- Ni6In2SnSb (P-6m2): DFT (PBEsol) elastic constant C33 265.9 GPa, elastic constant C44 50.59 GPa, Poisson's ratio (Hill average) 0.329, longitudinal speed of sound in a polycrystal 4.881 km/s, transverse speed of sound in a polycrystal 2.463 km/s, elastic Debye temperature 332.0 K
- MnSb4Se7 (C2/m), neutral Sb vacancy (VSb) (6-fold site), 36-atom simulation cell, with respect to the elemental phases: hybrid DFT (HSE06) (remark: not the ground state; doubtful: it includes the strain energy of another functional's geometry) defect formation energy 2.9 eV
- MgCu2SiTeS3 (Pmn21): MACE-MPA-0 (machine-learned potential) transverse speed of sound in a polycrystal 2.348 km/s, elastic Debye temperature 283.4 K
- Th2S2SeH2, Te incorporated on the Se sublattice (TeSe) in a sheet, substituted fraction x = 1/4: optB86b-vdW (remark: doubtful: it includes the strain energy of another functional's geometry) substitution energy 1.0 eV